Calculated properties

Ga2BN3 [Imm2, orthorhombic]
functional: GAM
hole mass (harmonic mean over directions): 0.468 m_e

ordered AlP0.625As0.375 [Amm2, orthorhombic]
functional: DFT (LDA)
hole mass (harmonic mean over directions): 0.314 m_e

CdScAlS2Te2 [C2, monoclinic]
functional: AM05
hole mass (harmonic mean over directions): 0.808 m_e

MgPb3S3Se [R3m, rhombohedral]
functional: DFT-r2SCAN
hole mass (harmonic mean over directions): 0.212 m_e
median energy of the optical transitions: 3.611 eV

urea (CH4N2O) [P-42_1m, tetragonal], under an applied pressure of 6 GPa
functional: r2SCAN+rVV10
hole mass (harmonic mean over directions): 4.055 m_e

cesium hexafluoronickelate(IV) [Fm-3m, cubic]
functional: DFT (LDA)
hole mass (harmonic mean over directions): 2.927 m_e

In3GaAl2Sb5P [Cm, monoclinic]
functional: MS0
hole mass (harmonic mean over directions): 0.104 m_e
median energy of the optical transitions: 3.343 eV

Ge2ZrSnO6 [Pm, monoclinic]
functional: DFT-PBEsol
hole mass (harmonic mean over directions): 1.794 m_e

ordered SrSi0.5Ge0.5H6 [R-3m, rhombohedral]
functional: DFT-r2SCAN
remark: doubtful
hole mass (harmonic mean over directions): 0.773 m_e

copper zinc silicon sulfide [Pmn2_1, orthorhombic], +1.5% uniaxial strain parallel to [010]
functional: DFT-PBEsol
hole mass (harmonic mean over directions): 0.664 m_e
energy relative to the unstrained cell: 1.147 meV/atom
uniaxial stress, positive in tension: 1.459 GPa

C2N4O4Se3 [C2/c, monoclinic], cell parameters taken from C2N4O4S3
functional: rVV10
hole mass (harmonic mean over directions): 1.706 m_e

Sr3V2O8 [C2/m]
functional: DFT-PBEsol
remark: doubtful: it relaxed to a cell whose proportions differ from the given one's by over 8%
hole mass (harmonic mean over directions): 2.016 m_e

ordered Mg0.25Zn0.75Se [P-43m, cubic], cell parameters taken from MgZn3Po4
functional: DFT-PBEsol
hole mass (harmonic mean over directions): 0.139 m_e
elastic constant C11: 27.95 GPa
elastic constant C12: -3.09 GPa
elastic constant C44: -1.80 GPa

C16H20S2 [P-1, triclinic]
functional: r2SCAN+D3(BJ)
remark: doubtful
hole mass (harmonic mean over directions): 3.170 m_e

Sr2BiSbO4BrCl [Pm, monoclinic], under an applied pressure of 8 GPa
functional: DFT-PBEsol
hole mass (harmonic mean over directions): 1.104 m_e

CsCl-type thallous bromide
functional: WC
hole mass (harmonic mean over directions): 0.397 m_e
experiment: hole mass = 0.7 m_e (cubic, polaron)

Rb2SI4 [I4/mmm]
functional: DFT-r2SCAN
remark: doubtful
hole mass (harmonic mean over directions): 4.036 m_e

Pb2CdBeS4 [P3m1], on the lattice of Pb2CdBeSe4
functional: r2SCAN+rVV10
hole mass (harmonic mean over directions): 1.949 m_e

KNa4Br5 [Immm]
functional: AM05
hole mass (harmonic mean over directions): 1.401 m_e

gamma-tellurium dioxide [P2_12_12_1, orthorhombic], +1% uniaxial strain parallel to [001]
functional: rVV10
hole mass (harmonic mean over directions): 2.966 m_e
energy relative to the unstrained cell: 0.227 meV/atom
uniaxial stress, positive in tension: 0.419 GPa

corundum-type indium sesquioxide, -4.5% uniaxial strain parallel to [1-100]
functional: mBJ
remark: doubtful
hole mass (harmonic mean over directions): 1.633 m_e

InAl5Sb6 [Pm, monoclinic], under biaxial strain of -0.5% in the (001) plane
functional: DFT-PBEsol
hole mass (harmonic mean over directions): 0.163 m_e
energy relative to the unstrained cell: 0.498 meV/atom
mean in-plane stress, positive in tension: -0.544 GPa

Sn2H2Cl4 [P21/c], at 1 GPa
functional: r2SCAN+rVV10
hole mass (harmonic mean over directions): 1.709 m_e

triclinic magnesium pyrovanadate, under biaxial strain of +3% in the (001) plane
functional: DFT-PBEsol
remark: doubtful
hole mass (harmonic mean over directions): 2.461 m_e